At the r2SCAN+rVV10 level, ZnMe2 adsorbed on α-cristobalite SiO2(101) with 2.4 OSiMe3 and 2.4 OH per nm² (coverage 0.61 per nm², intact) (remark: distant slab atoms move, so it may depend on the cell's size; one of several forms of this termination) shows a deformation energy of the surface of 0.15 eV, a deformation energy of the adsorbate of 0.06 eV, an interaction energy of the deformed adsorbate and surface of -0.88 eV and a nonlocal dispersion term of the adsorption energy of -0.40 eV. According to r2SCAN+rVV10, InCl3 adsorbed on hydroxylated α-Al2O3(0001), with 15.3 bridging OH per nm² (coverage 0.73 per nm², intact) has a deformation energy of the surface of 1.08 eV, a deformation energy of the adsorbate of 1.17 eV, an interaction energy of the deformed adsorbate and surface of -4.79 eV, a nonlocal dispersion term of the adsorption energy of -0.46 eV, a zero-point energy change on adsorption of 0.03 eV and a highest harmonic wavenumber of the adsorbate of 314 cm-1. At the r2SCAN+rVV10 level, GaCl3 on an a-HfO2 surface with an OH density of 6.7 nm⁻² (0.84 intact molecules per nm²) (remark: one small patch, and a learned potential made the glass; a bond of the surface opens) shows a deformation energy of the surface of 0.95 eV, a deformation energy of the adsorbate of 0.72 eV, an interaction energy of the deformed adsorbate and surface of -4.06 eV, a nonlocal dispersion term of the adsorption energy of -0.39 eV, a zero-point energy change on adsorption of 0.03 eV and a highest harmonic wavenumber of the adsorbate of 396 cm-1. At the r2SCAN+rVV10 level, Mo(NMe2)4 adsorbed on Si(100)-(2×1), with one Cl on each dimer atom (0.85 intact molecules per nm²) (remark: the gap nearly closes, so it's sensitive to the cell and method) shows a deformation energy of the surface of 0.05 eV, a deformation energy of the adsorbate of 0.04 eV, an interaction energy of the deformed adsorbate and surface of -1.16 eV and a nonlocal dispersion term of the adsorption energy of -0.47 eV.